Calculated properties

[r²SCAN] Ba2CoZnO2S2 [P3m1]: electron effective mass = 2.56 electron masses